Calculations on cubic SnAgCu4 in F-43m, cubic with r²SCAN yield a states at Fermi level with spin-orbit coupling of 0.38 per eV per atom. With r²SCAN, we obtain for tetragonal AlInIr2Co2Hf2 in P-4m2, tetragonal a states at Fermi level with spin-orbit coupling of 0.28 per eV per atom. With r²SCAN, we obtain for orthorhombic IrTa2B2 in Immm, orthorhombic a states at Fermi level with spin-orbit coupling of 0.45 per eV per atom and a cohesive energy with spin-orbit coupling of 7.53 eV/atom. With r²SCAN, we obtain for LaAu4Ga4 in P42/nmc a states at Fermi level with spin-orbit coupling of 0.40 per eV per atom. With r²SCAN, we obtain for tetragonal Sn2BaGe2 in I4/mmm, tetragonal a states at Fermi level with spin-orbit coupling of 0.35 per eV per atom. With r²SCAN, we obtain for tetragonal Al4Pt3La2Si in P-4m2, tetragonal a states at Fermi level with spin-orbit coupling of 0.54 per eV per atom and a cohesive energy with spin-orbit coupling of 5.26 eV/atom. Calculations on orthorhombic In3Au3Sr in Pmmn, orthorhombic with r²SCAN yield a states at Fermi level with spin-orbit coupling of 0.35 per eV per atom. With r²SCAN, we obtain for hexagonal InAu3Ag3 in P63/m, hexagonal a states at Fermi level with spin-orbit coupling of 0.26 per eV per atom.